Relaxed structures from a DFT study of these cases:
- the sublimation ZnBr2(s) → ZnBr2(g); framework structure
- the sublimation 2 ZnBr2(s) → Zn2Br4(g); framework structure
- gaseous ZnBr2 in the saturated vapor over solid ZnBr2; framework structure
- gaseous Zn2Br4 in the saturated vapor over solid ZnBr2; framework structure
- gaseous Zn2Br4, the dimer of ZnBr2

They can include metastable forms, forms that only their symmetry keeps from distorting, and reference structures, such as a clean host or a free molecule. Many lattices were held, and may come from another functional.

The crystal (ZnBr2), relaxed in rev-vdW-DF2 with the lattice free:
{"group": "I4_1/acd", "origin": 2, "cell": {"a": 11.268, "c": 22.019}, "sites": [["Br", "16d", 0, 0.25, 0.0046], ["Br", "16e", 0.2452, 0, 0.25], ["Br", "32g", 0.0075, 0.0029, 0.6245], ["Zn", "32g", 0.1167, 0.1244, 0.3128]]}

A free molecule (2 Br and 1 Zn atoms), relaxed in rev-vdW-DF2:
3
pbc="F F F"
Br 1.447 -1.381 -0.947
Br -1.447 1.38 0.947
Zn 0 0 0

A free molecule (4 Br and 2 Zn atoms), relaxed in rev-vdW-DF2:
6
pbc="F F F"
Br 2.103 -2.766 1.666
Br -2.103 2.766 -1.666
Br -0.312 0.743 1.629
Zn 0.88 -1.158 0.697
Br 0.312 -0.743 -1.629
Zn -0.88 1.158 -0.697
